compound	space group	functional	K_0 [GPa]	observed
Si₇Ge₂C₂Sn₃	Cm, no. 8	PET-MAD-S 1.6 (machine-learned potential)	82	-
ScNbSi4	F222	PET-OMat-S (machine-learned potential)	129	-
Na₄Cl₃F	Pm3̄m, no. 221	PBE	26	-
HfZrRu₂Sb₂	R3m, no. 160	PET-OMAD-S (machine-learned potential)	137	-
Co₃PdAg₅Sn₃	P3m1, no. 156	MACE-MPA-0 (machine-learned potential)	93	-
Ta2VSi6	C222	PET-MAD-S 1.6 (machine-learned potential)	169	-
Zn₂SnSiO₆	R3, no. 146	SevenNet-l3i5+D3(BJ) (machine-learned potential)	157	-
Si₃Ge₅	P4̄3m, no. 215	GFN1-xTB (tight binding)	74	-
In3PAsSb	Cm	PBEsol	54	-
Sc₂AlInSi₄O₁₄	C2, no. 5	PBEsol	165	-
CdHgSTe	R3m, no. 160	Stillinger-Weber (force field)	51	-
LaLuY₂O₆	Pm, no. 6	SevenNet-l3i5 (machine-learned potential)	128	-
WGeSi	I4mm, no. 107	PET-OMAD-S (machine-learned potential)	200	-
Mg₆SiGe₂	Immm, no. 71	PET-OMat-S (machine-learned potential)	57	-
HfTa₂Ge₆	C222, no. 21	SevenNet-l3i5 (machine-learned potential)	131	-
HfZrGe₂O₈	Pm, no. 6	MACE-MPA-0 (machine-learned potential)	92	-
W6Cr7	R-3m	PBE	283	-
Cu₂AlN₂I	I4̄m2, no. 119	PET-OMAD-S (machine-learned potential)	133	-
YSc₃Cu₄	Im3̄m, no. 229	PET-OMAD-S (machine-learned potential)	85	-
Ni2MnFe	P4/mmm	PET-OMat-S (machine-learned potential)	84	-
K₃NaTe₂O₆	P3̄, no. 147	MACE-MPA-0 (machine-learned potential)	27	-
CoNiIn2	P4/mmm	LDA	159	-
InN	F-43m	r2SCAN	140	InN (wurtzite, P63mc): bulk modulus = 125 GPa (X-ray diffraction)
In₂Ga₂SbP₃	Fmm2, no. 42	PET-MAD-S 1.6 (machine-learned potential)	63	-
In₂AlGa₂As₅	P1, no. 1	PET-MAD-S 1.6 (machine-learned potential)	61	-
Hg₂Zn₃SeTe₄	Imm2, no. 44	Stillinger-Weber (force field)	50	-
InAlO₃	R3, no. 146	PBEsol	163	-
TiMoN₂	P6̄m2, no. 187	MACE-MPA-0 (machine-learned potential)	347	-
Li₂BiSbO₆	R3, no. 146	vdW-DF-cx	72	-
La₂GeI₂	C2/m, no. 12	PBE+D3(BJ)	24	-
Cu2BrCl	P-4m2	PET-OMAD-S+D3(BJ) (machine-learned potential)	65	-
Li₄Mg₃Hg	Im3̄m, no. 229	r2SCAN	30	-